DFT results

PtTiS<sub>4</sub> [No. 109] by PBEsol => DOS within ~0.4 eV of E<sub>F</sub> 0.514 states/eV per atom
21R-SiC [R3m], -3% uniaxial strain along [1-100] by PET-MAD-S 1.6 (machine-learned potential) => strain energy per atom 12.70 meV/atom, σ<sub>uniaxial</sub> (tensile > 0) -13.18 GPa
In5GaSb5As [P3m1] by PBEsol+D3 => volume per atom 31.7 Å3/atom
ordered Ge<sub>0.5</sub>Sn<sub>0.5</sub>S<sub>0.5</sub>Te<sub>0.5</sub> [No. 123], under 6 GPa by r2SCAN => cell parameter a 4.114 Å, lattice constant c 5.667 Å, ρ<sub>calc</sub> 6.077 g/cm³, average nearest-neighbor distance 2.833 Å, shortest Sn–neighbor distance in the first coordination shell 2.833 Å, maximum first-shell Sn–neighbour separation r<sub>max</sub> 2.909 Å
GeSc2S4 [I-4m2] by PBEsol => ΔH<sub>f</sub> -1.40 eV atom⁻¹
HfCrCN [No. 14] by GAM => DOS within ~0.4 eV of E<sub>F</sub> 0.357 states/eV per atom, spin polarization near E<sub>F</sub> 64.20 %, largest on-site spin moment 2.785 μB
TlAg<sub>2</sub>CsSe<sub>2</sub> [No. 164] by GAM => volume per atom 33.4 Å3/atom
ZnInCsF<sub>6</sub> [No. 149] by PET-MAD-S 1.6+D3(BJ) (machine-learned potential) => ΔH<sub>f</sub> -2.84 eV atom⁻¹